DFT results

## CaMo2O4 in I41/amd
r2SCAN+U results
largest local moment: 1.72 μB
saturation magnetization: 0.00 T